Simulation summary

[LDA] orthorhombic MoW₂Sn₆ (space group C222, #21): bulk modulus K = 152 GPa
[MACE-MPA-0 (machine-learned potential)] cubic AgPd₃ (space group Pm-3m, #221): bulk modulus K = 128 GPa